Calculated properties

compound, symmetry, system, method, remark, result
PtIn2, Fm-3m, -, r²SCAN with spin–orbit coupling + Boltzmann transport, the same calculation in r2SCAN missed its lab check, ρ_ph(295 K) 6.28 μΩ·cm; ρ_ph(373 K) 8.00 μΩ·cm; ρ_ph(673 K) 14.6 μΩ·cm
Ru(0001)-(2×2) with 0.25 ML of O in hcp sites, -, "surface O atom (bonded to Ru, and to B of the adsorbate; 0.9 Å above the adsorbate-free surface's top heavy atom) beside reacted BCl3 (split into BCl2 (on O and Ru) and Cl (on Ru)), θ = 0.99 nm⁻²", r²SCAN on r²SCAN+rVV10 geometries, other products may be lower, "ground-state QTAIM charge of O -1.39 e; O Bader charge (core-hole state, incl. hole charge) -0.86 e"
the gas-phase reaction TiCl4(OMe2) → TiCl4 + Me2O, -, -, PBE0-D3(BJ), not checked against measurements, BDE at 298 K 34.1 kJ/mol; reaction entropy at a temperature of 298 K and a pressure of 1 bar 150 J/(mol K)
amorphous Al2O3 surface bearing 7.2 OH groups per nm², -, "reaction OH* + benzotriazole → C6H4N3* + H2O, supercell area of 1.11 nm²", optB88-vdW//r²SCAN+rVV10, not checked against measurements; one patch of a glass that a learned potential made; other bonds change too; the slab has a lower form, "reaction energy with the products still adsorbed, referenced to the separated reactants -0.97 eV; net reaction energy with reactants and products at infinite separation -0.15 eV; byproduct desorption energy, E_des 0.83 eV"
amorphous SiO2 bearing 4.1 OH groups per square nanometer, -, "F atom (in a molecule with no bond to the surface; bonded to C; F-C 1.31 Å; one of 4 alike) of intact adsorbed hexafluorobutadiene, θ = 0.69 nm⁻²", HSE06 ΔSCF on r²SCAN+rVV10 geometries, "its lab check passed, but had no case like this; one small patch, and a learned potential made the glass; the surface is metastable, as it has a lower form", "E_B(F 1s) (adsorbate-free surface E_vac = 0, calibrated to one experimental line) 694.02 eV"
4H-SiC(0001) with one Si–OH bond at every outermost Si atom, -, "band of the O-H stretch of hydrogen-bonded OH bonded to Si (3 modes per cell) at the reacting site before the step O-H* + SiMe3(NMe2) → O-SiMe3* + HNMe2, simulation cell of 1.0 nm²", DFT (PBEsol), not checked against measurements; an idealized termination, IR intensity per cell with the field normal to the surface 24 km/mol
the reaction CF2O* → CF2* + O* on W(110), -, -, harmonic transition-state theory on RPBE//rev-vdW-DF2, -, "lg(k_fwd/s⁻¹) at 200 °C 12.7; lg(k_fwd/s⁻¹) at 300 °C 12.7; lg(k_fwd/s⁻¹) at 400 °C 12.8; log₁₀(k_−1/s⁻¹), reverse step, per site with θ = 1 for each reacting adsorbate, T = 300 °C 2.1; log10 of the fraction of gas-phase collisions with the surface that lead to reaction at 300 °C -0.7"
L12 CuAu3, -, -, TASK, not checked against measurements, Fermi surface area (both spin channels included) 31.2 Å⁻²; ⟨v_F⟩ 12.8 ×10⁵ m/s; density of states at the Fermi level 0.263 states/(eV atom)
reaction NH* + O* → OH* + N* on Sc/Si-terminated ScSi(010) (axes c < a < b), -, -, r²SCAN+rVV10//rev-vdW-DF2, not checked against measurements; the program warned about an electronic state, Δ_rE for separately adsorbed species 0.18 eV
nickel substituted for one ruthenium atom 2.2 Å beneath the CsCl-type RuSi(110) surface terminated by both ruthenium and silicon, -, -, BEEF-vdW on rescaled rev-vdW-DF2 geometries, the same calculation in rev-vdW-DF2 missed its lab check on pure metals, "E_sub (Ni replacing Ru, vs. solid Ru and FM solid Ni) 0.71 eV; ΔE_seg (this site minus the equivalent site at 4.2 Å depth) -0.37 eV"
amorphous Si3N4 with 4.3 NH2 and 4.3 NH per nm², -, "reaction N-H* + Hf(NMe2)4 → N-Hf(NMe2)3* + HNMe2 (Hf(NMe2)4 = tetrakis(dimethylamido)hafnium) at a full inhibitor layer of 1,2,4-triazole (bound by triazole + NH2* → C2H2N3* + NH3; 3.4 per nm²), 1.16 nm² cell", ωB97M-V//r²SCAN+rVV10, not checked against measurements; its edge-sharing tetrahedra may be unusually reactive; one patch of a glass that a learned potential made; the slab has a lower form, "reaction energy with the products still adsorbed, referenced to the separated reactants -0.35 eV; net reaction energy with reactants and products at infinite separation -0.59 eV"
amorphous In-Ga-Zn oxide (In:Ga:Zn = 3:2:1), -, "O atom (bonded to 3 In and 1 Zn at 1.94 to 2.23 Å), defect-free, quenched sample 1", HSE06 on r²SCAN geometries, such values missed their lab check; a learned potential made the glass, NQCC C_Q for ¹⁷O 3.21 MHz